[transition-state theory on HSE06-D3(BJ)//r2SCAN+rVV10 with a CCSD(T) cluster correction] OH-covered a-SiO2 with 4.1 OH sites per nm², reaction (O)2Sn(NMe2)2* + H2O → (O)2Sn(NMe2)(OH)* + HNMe2 (co-reactant's ligand exchange; following O-H* + Sn(NMe2)4 → O-Sn(NMe2)3* + HNMe2 and then O-H* + O-Sn(NMe2)3* → (O)2Sn(NMe2)2* + HNMe2; the grafted Sn is bonded to two O of the surface), 1.45 nm² cell (remark: r2SCAN+rVV10 missed its lab check on barriers; one patch of a glass that a learned potential made; the products lie above the transition state): base-10 logarithm of the forward reaction rate (s⁻¹ per vacant site) for the gaseous reactant at 1 Torr and 100 °C = 2.4, base-10 logarithm of the forward reaction rate (s⁻¹ per vacant site) for the gaseous reactant at 1 Torr and 200 °C = 2.2, base-10 logarithm of the forward reaction rate (s⁻¹ per vacant site) for the gaseous reactant at 1 Torr and 300 °C = 2.1, base-10 logarithm of the forward reaction rate (s⁻¹ per vacant site) for the gaseous reactant at 1 Torr and 400 °C = 2.1, base-10 log of the elementary-step rate constant, in s⁻¹, from the adsorbed initial state at 100 °C = 5.6, base-10 log of the elementary-step rate constant, in s⁻¹, from the adsorbed initial state at 200 °C = 7.1
[DD-r2SCAN] monoclinic HfO2, Sn_Hf–Sn_Hf center, in its lowest form at each charge (remark: its two charges lie on unlike sites or axes; not checked against measurements): trap level Et − Ev (0/2−) = 5.13 eV, pressure coefficient of ε(0/-2) − EV = 58 meV/GPa, pressure derivative of the (0/-2) level depth below the conduction-band minimum = -50 meV/GPa